| Compound | Symmetry | System | Method | Compression modulus [GPa] |
|---|---|---|---|---|
| Sc₆GeC | P2/m, #10 | - | MACE-MPA-0 (machine-learned potential) | 57 |
| MoCr₄Ga | F-43m, #216 | - | r2SCAN meta-GGA | 240 |
| Ir₄PdNi | Amm2, #38 | - | MACE-MPA-0 (machine-learned potential) | 276 |
| BeCdSnPbP₄ | I-4, #82 | - | MACE-MPA-0 (machine-learned potential) | 66 |
| Sr₂Ag₂MnO₂Se₂ | I4/mmm, #139 | - | MACE-MPA-0 (machine-learned potential) | 57 |
| Ni5Cu7 | Cmmm | - | SevenNet-l3i5 (machine-learned potential) | 179 |
| NiCu₂Al₄ | Cmmm, #65 | on the lattice of IrCu2Al4 | DFT (PBEsol) | 106 |
| YCrRh₆ | P4/mmm, #123 | - | DFT (PBEsol) | 223 |